Simulation summary

When Ir2Rh7 (space group P-31m) is calculated with r2SCAN, the states at the Fermi level per eV per atom of its element (Rh 4d) is 1.07 and the states at the Fermi level per eV per atom of its element (Ir 5d) is 0.94.
We ran r2SCAN on ZrSi2 (space group Cmmm) and found that its energy of formation is -0.56 eV/atom. In experiments on ZrSi2 (orthorhombic, Cmcm), the formation enthalpy is -151.1 kJ/mol.